SiGe (P6<sub>3</sub>mc)
functional: HSE06@PBE
theoretical smallest direct gap: 0.978 eV

ZrHf<sub>2</sub>Se<sub>6</sub> (C2/m), 2D form, N = 2 layers
functional: MACE-MPA-0+D3(BJ) (machine-learned potential)
cleavage energy: 0.46 J/m²

GaInO<sub>3</sub> (P6<sub>3</sub>/mmc), point defect Ge<sub>Ga</sub>, 1 of 6 replaced
functional: DFT (LDA)
remark: doubtful: it includes the strain energy of another functional's geometry
substitution energy: 1.60 eV

Cd<sub>4</sub>TeS<sub>3</sub> (Pm-3m)
functional: DFT (r2SCAN)
remark: doubtful: the cell and its end members may not have kept one structure
energy of mixing from CdTe and CdS in the Fm-3m structure: 83.41 meV/atom

Ru2Co5Ge2Si2 (P3m1), Al substituting for Co (next to 3 Co, 4 Ge, 3 Ru and 1 Si), 20% Al
functional: LAK
density of states within about 0.4 eV of the Fermi level: 0.497 states/eV per atom
spin polarisation near the Fermi level: -32.01 %
net spin moment of the cell: 5.191 μB
largest spin moment on one atom: 1.975 μB

beta-NaFeO2-type magnesium silicon nitride
functional: PBE+D3
volume: 10.8 Å³ per atom

MoTi<sub>3</sub>Zr<sub>2</sub>N<sub>6</sub> (Cm)
functional: DFT (PBE)
remark: doubtful: it includes the strain energy of another functional's geometry
formation energy: -1.66 eV per atom

Zn<sub>2</sub>SSe (R3m), neutral point defect Se<sub>S</sub>, 28-atom supercell, referenced to the pure elements
functional: DFT (r2SCAN)
formation energy: 0.25 eV